{"formula": "hydrogen-transfer step NH3* + Me-amd* → NH2* + HMe-amd* over Ru(10-11)", "case": "HMe-amd: N,N'-dimethylacetamidine, Me-amd: N,N'-dimethylacetamidinate", "xc": "rev-vdW-DF2", "remark": "this method missed its lab check; the barrier may be too low, as DFT didn't follow the whole path", "activation barrier with respect to the separately adsorbed reactants [eV]": 0.94}
{"formula": "H transfer from adsorbed H2O2 to adsorbed acac, giving Hacac* + OOH*, on Rh(111)", "case": "Hacac: acetylacetone (enol), acac: acetylacetonate", "xc": "RPBE//rev-vdW-DF2", "remark": "the path may rise further; only an estimate, as no saddle converged", "activation barrier with respect to the separately adsorbed reactants [eV]": 0.06}
{"formula": "*CH2CHCH + *O → *CH2CHC + *OH on Ir(111)", "xc": "RPBE//rev-vdW-DF2", "activation barrier with respect to the separately adsorbed reactants [eV]": 1.33}
{"formula": "TaCl5_ad + H_ad → TaCl4_ad + HCl_ad on TaN(10-11) (ε phase, N-terminated)", "xc": "optB88-vdW//rev-vdW-DF2", "remark": "the same calculation in rev-vdW-DF2 missed its lab check; a much lower path may exist; probably too high; only an estimate, as no saddle converged; a reactant or product has no intact minimum", "activation barrier with respect to the separately adsorbed reactants [eV]": 2.32}
{"formula": "the reaction TaI* + H* → Ta* + HI* on Al-terminated Al3Ta(110)", "xc": "r2SCAN+rVV10//rev-vdW-DF2", "remark": "the same calculation in rev-vdW-DF2 missed its lab check; a lower minimum lies just before the saddle", "activation barrier with respect to the separately adsorbed reactants [eV]": 2.29}
{"formula": "reaction Mo(PhEt)* + O* → Mo* + cyclo[C(CH2CH3)(O)CHCHCHCHCH]* on Mo(110)", "case": "PhEt: ethylbenzene", "xc": "r2SCAN+rVV10//rev-vdW-DF2", "remark": "the same calculation in rev-vdW-DF2 missed its lab check; the saddle is only one stage's, and another may be higher; the barrier may be far too high, as the path may not begin at the reactant's lowest pose; DFT didn't follow the whole path", "activation barrier with respect to the separately adsorbed reactants [eV]": 3.04}
{"formula": "the reaction NbCl5* + SiCl3* → NbCl4* + SiCl4* on Si-terminated NbSi2(10-12)", "xc": "optB88-vdW//rev-vdW-DF2", "remark": "the same calculation in rev-vdW-DF2 missed its lab check; the surface itself rearranges; a much lower path may exist; further bonds break past the saddle", "activation barrier with respect to the separately adsorbed reactants [eV]": 1.20}
{"formula": "reaction Co(CH2CHCH2)* + O* → Co* + CH2CHCH2O* on Co(0001)", "xc": "r2SCAN+rVV10//rev-vdW-DF2", "remark": "the same calculation in rev-vdW-DF2 missed its lab check; the saddle is only one stage's, and another may be higher; DFT didn't follow the whole path", "activation barrier with respect to the separately adsorbed reactants [eV]": 1.64}
{"formula": "reaction Co(acac)2* + H* → Co(acac)* + Hacac* on Si-terminated CoSi2(111)", "case": "Hacac: acetylacetone (enol), acac: acetylacetonate", "xc": "r2SCAN+rVV10//rev-vdW-DF2", "remark": "the same calculation in rev-vdW-DF2 missed its lab check; a lower path, on which other bonds change too, may exist; only an estimate, as no saddle converged", "activation barrier with respect to the separately adsorbed reactants [eV]": 1.00}
{"formula": "the reaction CH2CO* + O* → CHCO* + OH* on W(110)", "xc": "RPBE//rev-vdW-DF2", "activation barrier with respect to the separately adsorbed reactants [eV]": 1.54}
{"formula": "reaction MoF5* + Si* → MoF4* + SiF* on Si-terminated hexagonal MoSi2(10-11)", "xc": "optB88-vdW//rev-vdW-DF2", "remark": "the same calculation in rev-vdW-DF2 missed its lab check; the surface itself rearranges; further bonds break past the saddle", "activation barrier with respect to the separately adsorbed reactants [eV]": 0.89}
{"formula": "reaction Ti(CH3CH(CH3)O)2(NH2)* + H* → Ti(CH3CH(CH3)O)(NH2)* + CH3CH(CH3)OH* on N/Ti-terminated TiN(100)", "xc": "optB88-vdW//rev-vdW-DF2", "remark": "the same calculation in rev-vdW-DF2 missed its lab check; the saddle is only one stage's, and another may be higher; DFT didn't follow the whole path", "activation barrier with respect to the separately adsorbed reactants [eV]": 1.57}
{"formula": "reaction Al(N(CH3)2)2* + TiCpCl3* → Al(N(CH3)2)2Cl* + TiCpCl2* on Al-terminated Al3Ti(110)", "xc": "rev-vdW-DF2", "remark": "this method missed its lab check", "activation barrier with respect to the separately adsorbed reactants [eV]": 0.01}